DFT results

| compound | space group | functional | volume per atom [Å^3/atom] |
|---|---|---|---|
| La-Au compound LaAu | Cmcm, No. 63 | vdW-DF | 29 |